DFT results

pristine W(110), MoCl5 adsorbed on a full inhibitor layer of (dimethylamino)dimethyl(3,3,3-trifluoropropyl)silane (bound by SiMe2(C2H4CF3)(NMe2) → SiC6H13NF3* + CH3*; 1.3 per nm²), cell footprint 1.48 nm² by optB88-vdW//r²SCAN+rVV10 (remark: not checked against measurements; the inhibitors move aside, over an unknown barrier) -> adsorption energy for molecular (undissociated) adsorption, negative if favorable -5.25 eV
amorphous HfO2 with 6.7 OH per 100 Å² of surface, tetrakis(dimethylamido)hafnium adsorbed on a full inhibitor layer of phenylphosphonic acid (bound by PhPO3H2 + OH* → PC6H5O3* + H* + H2O; 3.3 per nm²), less one molecule per cell,, cell footprint 1.19 nm² by optB88-vdW//r²SCAN+rVV10 (remark: not checked against measurements; one patch of a glass that a learned potential made) -> adsorption energy for molecular (undissociated) adsorption, negative if favorable -1.31 eV
α-cristobalite SiO2(101) slab terminated with chlorine at 4.9 atoms/nm², MoOCl4 adsorbed, cell footprint 1.63 nm² by optB88-vdW//r²SCAN+rVV10 (remark: not checked against measurements) -> adsorption energy for molecular (undissociated) adsorption, negative if favorable -0.60 eV
clean TiN(100) surface, bis(acetylacetonato)dicarbonylruthenium adsorbed on a full inhibitor layer of butanethiol (bound by BuSH → C4H9S* + ½ H2; 5.6 per nm²), cell footprint 1.78 nm² by optB88-vdW//r²SCAN+rVV10 (remark: not checked against measurements; the reference layer relaxed to a lower form) -> adsorption energy for molecular (undissociated) adsorption, negative if favorable -0.65 eV
pristine Ru(0001), H2O adsorbed on a full inhibitor layer of trimethylamine (bound by NMe3 → C3H8N* + ½ H2; 3.2 per nm²), cell footprint 1.57 nm² by rev-vdW-DF2//r²SCAN+rVV10 (remark: r2SCAN+rVV10 missed its lab check on layers' densities and losses; includes a rearrangement of the surface) -> adsorption energy for molecular (undissociated) adsorption, negative if favorable -0.50 eV
pristine Cu(111), bis(diethylamino)silane adsorbed on a full inhibitor layer of aniline (bound by aniline → C6H6N* + ½ H2; 5.4 per nm²), cell footprint 1.48 nm² by optB88-vdW//r²SCAN+rVV10 (remark: not checked against measurements) -> adsorption energy for molecular (undissociated) adsorption, negative if favorable -0.76 eV